First-principles data

Crystal; Space group; System; Method; Remark; Result
AlInYN3; P3m1, no. 156; -; DFT-PBEsol; -; "density 6.431 g/cm³; mean distance to the nearest neighbour 2.235 Å; lattice constant a 3.232 Å; lattice constant c 7.784 Å; mean distance from Y to its 6 nearest neighbours 2.339 Å"
Be8Cu2MgCd; P-4m2; 1 + 1 superlattice; DFT-PBEsol; doubtful; density of states within about 0.4 eV of the Fermi level 0.189 states/eV per atom